Calculations on HfScB4 [Immm, No. 71] with DFT-r2SCAN yield a ρλ along the worst axis of 14.8 ×10⁻¹⁶ Ω m².
With DFT-r2SCAN, we obtain for Y2MgMnC [P4/mmm] a ρλ along the worst axis of 44.2 ×10⁻¹⁶ Ω m².
With DFT-r2SCAN, we obtain for PdNiCo [I4mm, No. 107] a ρλ along the worst axis of 13.5 ×10⁻¹⁶ Ω m² and a current spin polarisation P of 49 %.
With DFT-r2SCAN, we obtain for Y4Ag3Zn [Pmm2] a ρλ along the worst axis of 24.9 ×10⁻¹⁶ Ω m² and a current spin polarisation P of 3 %.
Calculations on Ta4Nb3Ru [P4/mmm] with DFT-r2SCAN yield a ρλ along the worst axis of 17.7 ×10⁻¹⁶ Ω m².
With DFT-r2SCAN, we obtain for InAu4Ba2Si3 [P-4m2, No. 115] a ρλ along the worst axis of 20.5 ×10⁻¹⁶ Ω m².
Calculations on Pd5Pt2Au5 [C2/m] with DFT-r2SCAN yield a ρλ along the worst axis of 11.8 ×10⁻¹⁶ Ω m².
Calculations on Sc5Ge2Bi [I4/mcm] with DFT-r2SCAN yield a ρλ along the worst axis of 35.6 ×10⁻¹⁶ Ω m² and a current spin polarisation P of 34 %.
With DFT-r2SCAN, we obtain for Zn3CuRh2 [P4/mmm, No. 123] a ρλ along the worst axis of 17.9 ×10⁻¹⁶ Ω m².
With DFT-r2SCAN, we obtain for NbHf2Si2 [P4/mbm, No. 127] a ρλ along the worst axis of 22.8 ×10⁻¹⁶ Ω m².
Calculations on In4Mg4La5 [I4/m, No. 87] with DFT-r2SCAN yield a ρλ along the worst axis of 41.1 ×10⁻¹⁶ Ω m² and a current spin polarisation P of -1 %.
With DFT-r2SCAN, we obtain for AlGa4Mg2Sr [R-3m, No. 166] a ρλ along the worst axis of 44.6 ×10⁻¹⁶ Ω m².
With DFT-r2SCAN, we obtain for Au5Sb3 [P4/mmm, No. 123] a ρλ along the worst axis of 12.5 ×10⁻¹⁶ Ω m².
With DFT-r2SCAN, we obtain for RhSc6As2 [P-62m, No. 189] a ρλ along the worst axis of 71.0 ×10⁻¹⁶ Ω m² and a current spin polarisation P of 38 %.
With DFT-r2SCAN, we obtain for Cu2HfSc3 [P4mm, No. 99] a ρλ along the worst axis of 22.4 ×10⁻¹⁶ Ω m² and a current spin polarisation P of 9 %.
Calculations on CoNiSe4 [P2_1/c, No. 14] with DFT-r2SCAN yield a ρλ along the worst axis of 64.3 ×10⁻¹⁶ Ω m² and a current spin polarisation P of 100 %.
With DFT-r2SCAN, we obtain for CuSc2Sb4 [P-4m2, No. 115] a ρλ along the worst axis of 48.8 ×10⁻¹⁶ Ω m².
Calculations on PdRh5Y6 [Cmmm, No. 65] with DFT-r2SCAN yield a ρλ along the worst axis of 19.0 ×10⁻¹⁶ Ω m².
With DFT-r2SCAN, we obtain for NbZr2C3 [Pnma, No. 62] a ρλ along the worst axis of 17.4 ×10⁻¹⁶ Ω m².
Calculations on Hf3CTe [Cmcm] with DFT-r2SCAN yield a ρλ along the worst axis of 51.2 ×10⁻¹⁶ Ω m².
With DFT-r2SCAN, we obtain for TaFeNi14 [P4/mmm] a ρλ along the worst axis of 15.3 ×10⁻¹⁶ Ω m² and a current spin polarisation P of 47 %.
With DFT-r2SCAN, we obtain for Ga2AuNb [P4/mmm, No. 123] a ρλ along the worst axis of 19.0 ×10⁻¹⁶ Ω m².
Calculations on Pd2Mg3La [P6/mmm, No. 191] with DFT-r2SCAN yield a ρλ along the worst axis of 21.6 ×10⁻¹⁶ Ω m² and a current spin polarisation P of -15 %.
With DFT-r2SCAN, we obtain for PtRhCr2 [Pmm2, No. 25] a ρλ along the worst axis of 13.4 ×10⁻¹⁶ Ω m².